DFT results

r2SCAN run on Rb2In4O7 (space group P-31m) finished: electron mass (in the ab plane) = 0.27 m_e, electron mass (along c) = 0.32 m_e